Calculated properties

crystal & symmetry & method & result \\
\hline
CoSbO4 & P21/c & r²SCAN+U & volume 10.8 Å³ per atom \\
Ge$_{3}$N$_{4}$ & P$\bar{3}$m1 & hybrid DFT (HSE06) & calculated band gap 3.59 eV \\